At the DFT-PBEsol level, ScLu5N6 [C2/m] shows a bulk modulus K of 188 GPa.

At the EAM (force field) level, W2Ti [P6_3/mmc] shows a bulk modulus K of 174 GPa.